Simulation summary

sphalerite-structure GaN:Sc (33.3 at.% of cations), fully relaxed, single Ga$_{32}$Sc$_{16}$N$_{48}$ SQS by HSE06 on r2SCAN+rVV10 geometries (remark: not checked against measurements) -> energy relative to the wurtzite phase 35.7 meV per formula unit
layered hexagonal (held flat) ZnO with uncompensated vacancies on 6.25% of the O sites, unstrained Zn$_{48}$O$_{45}$ supercell by LDA (remark: not checked against measurements) -> energy relative to the wurtzite phase 137.2 meV per formula unit
Ga$_{0.75}$Sc$_{0.25}$N in the NaCl (B1) structure containing 2.08% boron on the metal sites, fully relaxed, single Ga$_{35}$Sc$_{12}$BN$_{48}$ SQS by LDA (remark: the same calculation in r2SCAN+rVV10 missed its lab check) -> energy relative to the wurtzite phase 438.3 meV per formula unit
planar-constrained hexagonal h-Al$_{0.67}$Sc$_{0.33}$N doped with Ti on 6.25% of cation sites and charge-balanced by 2.08% cation vacancies, fully relaxed, single Al$_{28}$Sc$_{16}$Ti$_3$N$_{48}$ SQS by r2SCAN (remark: not checked against measurements) -> energy relative to the wurtzite phase 42.8 meV per formula unit